Computed values

We ran r²SCAN on Cd2OS (I-42d) and found that its formation energy is -0.96 eV atom⁻¹.

We ran r²SCAN on Sc3Te2S2 (C2/m) and found that its formation energy is -1.79 eV atom⁻¹.